DFT results

formula, space group, method, shear modulus [GPa], Young's modulus [GPa]
Y6As5, C2/m, r2SCAN meta-GGA, 49, 119
MnCo8, I4/mmm, r2SCAN meta-GGA, 81, 214
Ba5In4Bi5, P4nc, r2SCAN+rVV10, 14, 36
KV2I6, P-31m, r2SCAN meta-GGA, 7, 17
Cd5SeS4, I-4, r2SCAN+rVV10, 16, 43
Y3N2, R-3m, r2SCAN meta-GGA, 49, 126
NaNi4P2, P42/mnm, r2SCAN meta-GGA, 70, 184
Mg2Ni3O5, Immm, r2SCAN+U, 119, 295
Y5Se7, C2/m, DFT (PBEsol), 33, 86
MgGaH5, Pnma, r2SCAN+rVV10, 15, 35
In4As3P, Pmm2, r2SCAN+rVV10, 30, 77
CuAuSe3, C2/c, r2SCAN meta-GGA, 9, 24
hafnium oxysulfide (HfOS), P2_13, r2SCAN+rVV10, 66, 173
Ba2SrSeO6, Fm-3m, r2SCAN meta-GGA, 60, 154
CaCrF5, C2/c, r2SCAN+U, 36, 93
distrontium cuprate (Sr2CuO3), Immm, r2SCAN+U, 61, 154